Calculated properties

When a Mo atom (bonded to 1 O at 2.23 Å and 10 Mo at 2.65 to 3.26 Å; 3.1 Å from the defect's centre; in the electrode's outer plane) at H on O's site (1.8 Å into the monoclinic HfO2(010) from the electrode's outer plane) in a stack of monoclinic HfO₂(010) sandwiched between Mo(110) electrodes is calculated with r2SCAN ΔSCF (remark: atoms' shifts narrowly missed their lab check; one small model of the interface; atoms move off their sites), the core-level Mo 3d binding-energy shift (relative to the same atom without the defect) is -0.22 eV.